DFT results

## reduced-density amorphous InGaZnO4 (ρ = 4.75 g cm⁻³), O atom (bonded to 1 In, 1 Ga and 1 Zn; 3.81 Å from the defect) at an O vacancy (charge 0; the missing O was bonded to 3 In; nearest metals In at 1.9 Å, In at 2.0 Å, In at 3.0 Å, Zn at 3.3 Å and In at 3.6 Å)
HSE06 on r2SCAN geometries results
remark: such values missed their lab check; a learned potential made the glass
quadrupole coupling C_Q of ¹⁷O: 5.17 MHz

## alpha-Ta, C interstitial (C_i), minimum-energy geometry along the jump path
r2SCAN results
remark: the same calculation in PBEsol missed its lab check
lowest principal value of the elastic dipole (positive if it expands the crystal): 7.2 eV
middle principal value of the elastic dipole (positive if it expands the crystal): 7.2 eV
highest principal value of the elastic dipole (positive if it expands the crystal): 15.9 eV

## isolated neutral Hf–Hf diatomic system, lowest electronic state found, relative to the separated-atom limit
scalar-relativistic LDA results
remark: not checked against measurements
interaction energy (0.9 Å apart): 425.4 eV
interaction energy (1 Å apart): 250.6 eV

## alpha-quartz SiO2 in P3221, H–Ge complex (H_i–Ge_Si), charge -1, atom: Ge with 3 O at 1.86 to 1.89 Å, part of the defect
HSE06 ΔSCF on r2SCAN geometries results
remark: such values missed their lab check
core-level Ge 2p binding-energy shift (relative to Ge on Si's site at charge 0): -3.42 eV

## organosilicate glass (SiCOH) with one methyl group to each Si (modelled as Si22C22O33H66), one H2O molecule
PBE0-D3(BJ) on r2SCAN+rVV10 geometries results
remark: not checked against measurements; the glass is a bond-switching model; in some cells a lower path may be missing
barrier to permeation (highest point of the easiest path through the glass, relative to the free gas, median over 5 cells): -0.08 eV
barrier to diffusion (highest point of the easiest path through the glass, relative to the lowest site, median over 5 cells): 0.43 eV

## clean Si0.25Ge0.75(001)-(2×1), reaction BH3(g) → BH2* + H* (dissociative adsorption) at the two atoms of one dimer (bare Si and bare Si), in-plane supercell area 2.51 nm²
r2SCAN+rVV10 results
remark: this method missed its lab check on barriers; one random arrangement of the alloy
activation barrier (from the adsorbed state): 0.09 eV
transition-state energy (relative to the separated reactants): -2.08 eV
reverse barrier: 0.02 eV

## gas-phase reaction TiEtCl3 → TiCl3 + Et
a collision-limit estimate on ωB97M-V//PBE0-D3(BJ) results
remark: not checked against measurements; unsure, as CCSD(T) disagrees
log10 of an upper bound on the high-pressure rate constant in s⁻¹ (200 °C): -2.3
log10 of an upper bound on the high-pressure rate constant in s⁻¹ (300 °C): 1.4
log10 of an upper bound on the high-pressure rate constant in s⁻¹ (400 °C): 4.0

## bare W(110), reaction Mo(NtBu)2(NMe2)2 → Mo(NtBu)2(NMe2)* + NMe2* (Mo(NtBu)2(NMe2)2 = bis(tert-butylimido)bis(dimethylamido)molybdenum), 1.48 nm² cell
r2SCAN+rVV10 results
remark: this method missed its lab check on barriers; a higher saddle may lie on the way; the saddle may be that of another motion
activation barrier (from the adsorbed state): 0.12 eV
transition-state energy (relative to the separated reactants): -5.44 eV